[r2SCAN+rVV10] NO adsorbate on the clean (111) surface of nickel, coverage 1.20 per nm², intact: deformation energy of the surface = 0.10 eV, adsorbate distortion energy = 0.15 eV, ΔE_int of the deformed adsorbate and slab = -2.80 eV, E_ads,nl (nonlocal dispersion part of the adsorption energy) = -0.17 eV, ZPE change on adsorption = 0.06 eV, highest adsorbate harmonic frequency = 1521 cm-1
[r2SCAN+rVV10] adsorbed TiCl4 on clean In0.5Ga0.5As(110), coverage 0.69 per nm², intact (remark: the alloy is an ordered stand-in): deformation energy of the surface = 0.65 eV, adsorbate distortion energy = 2.72 eV, ΔE_int of the deformed adsorbate and slab = -4.45 eV, E_ads,nl (nonlocal dispersion part of the adsorption energy) = -0.45 eV, ZPE change on adsorption = 0.01 eV, highest adsorbate harmonic frequency = 433 cm-1
[r2SCAN+rVV10] SiMe2Cl2 adsorbed on Si(100)-(2×1), with one Cl on each dimer atom, coverage 0.85 per nm², intact: deformation energy of the surface = 0.00 eV, adsorbate distortion energy = 0.00 eV, ΔE_int of the deformed adsorbate and slab = -0.30 eV, E_ads,nl (nonlocal dispersion part of the adsorption energy) = -0.22 eV
[r2SCAN+rVV10] AlCl3 adsorbed on α-quartz SiO2(10-10) with 7.6 vicinal silanols per nm², coverage 0.76 per nm², intact: deformation energy of the surface = 0.57 eV, adsorbate distortion energy = 0.45 eV, ΔE_int of the deformed adsorbate and slab = -2.81 eV, E_ads,nl (nonlocal dispersion part of the adsorption energy) = -0.31 eV, ZPE change on adsorption = 0.03 eV, highest adsorbate harmonic frequency = 558 cm-1
[r2SCAN+rVV10] CO on 2×1-reconstructed Si0.5Ge0.5(100) with both atoms of each dimer capped by one Cl, coverage 0.82 per nm², intact (remark: one random arrangement of the alloy): deformation energy of the surface = 0.00 eV, adsorbate distortion energy = 0.00 eV, ΔE_int of the deformed adsorbate and slab = -0.10 eV, E_ads,nl (nonlocal dispersion part of the adsorption energy) = -0.07 eV, ZPE change on adsorption = 0.01 eV, highest adsorbate harmonic frequency = 2190 cm-1
[r2SCAN+rVV10] H2O adsorbed on TiN(111) with F occupying all sites of the next N layer, coverage 1.08 per nm², intact (remark: an idealized termination): deformation energy of the surface = 0.02 eV, adsorbate distortion energy = 0.00 eV, ΔE_int of the deformed adsorbate and slab = -0.17 eV, E_ads,nl (nonlocal dispersion part of the adsorption energy) = -0.08 eV, ZPE change on adsorption = 0.03 eV, highest adsorbate harmonic frequency = 3898 cm-1
[r2SCAN+rVV10] SiCl4 adsorbate on the clean (111) surface of platinum, coverage 0.94 per nm², intact (remark: partly dissociated, with a bond stretched by over 18%; at best metastable, as a reacted form is lower in r2SCAN+rVV10): deformation energy of the surface = 0.21 eV, adsorbate distortion energy = 4.19 eV, ΔE_int of the deformed adsorbate and slab = -5.49 eV, E_ads,nl (nonlocal dispersion part of the adsorption energy) = -0.71 eV, ZPE change on adsorption = -0.01 eV, highest adsorbate harmonic frequency = 569 cm-1
[r2SCAN+rVV10] HCl on GaN(10-10) capped by one F per surface Ga and one H per surface N, coverage 1.01 per nm², intact (remark: at best metastable, as a reacted form is lower in r2SCAN+rVV10): deformation energy of the surface = 0.03 eV, adsorbate distortion energy = 0.00 eV, ΔE_int of the deformed adsorbate and slab = -0.52 eV, E_ads,nl (nonlocal dispersion part of the adsorption energy) = -0.14 eV, ZPE change on adsorption = 0.04 eV, highest adsorbate harmonic frequency = 2831 cm-1
[r2SCAN+rVV10] atomic H adsorbed on AlN(10-10), with one OH on each top Al and one H on each top N, coverage 1.08 per nm² (remark: the surface is metastable, as it has a lower form): deformation energy of the surface = 0.00 eV, ΔE_int of the deformed adsorbate and slab = -0.12 eV, E_ads,nl (nonlocal dispersion part of the adsorption energy) = -0.04 eV, ZPE change on adsorption = 0.03 eV, highest adsorbate harmonic frequency = 245 cm-1
[r2SCAN+rVV10] NH adsorbed on bare W(110), coverage 0.88 per nm², intact: deformation energy of the surface = 0.11 eV, adsorbate distortion energy = 0.02 eV, ΔE_int of the deformed adsorbate and slab = -6.30 eV, E_ads,nl (nonlocal dispersion part of the adsorption energy) = -0.16 eV, ZPE change on adsorption = 0.18 eV, highest adsorbate harmonic frequency = 3483 cm-1
[r2SCAN+rVV10] SiMe3Cl adsorbed on fluorinated bixbyite In2O3(111), with 3.4 bridging F per nm², coverage 0.56 per nm², intact (remark: at best metastable, as a reacted form is lower in r2SCAN+rVV10): deformation energy of the surface = 0.07 eV, adsorbate distortion energy = 0.08 eV, ΔE_int of the deformed adsorbate and slab = -1.08 eV, E_ads,nl (nonlocal dispersion part of the adsorption energy) = -0.38 eV
[r2SCAN+rVV10] In(acac)3 adsorbed on the clean Cu(111) surface, coverage 0.67 per nm², intact (remark: partly dissociated, with a bond stretched by over 18%; at best metastable, as a reacted form is lower in r2SCAN+rVV10): deformation energy of the surface = 0.30 eV, adsorbate distortion energy = 3.89 eV, ΔE_int of the deformed adsorbate and slab = -6.51 eV, E_ads,nl (nonlocal dispersion part of the adsorption energy) = -1.54 eV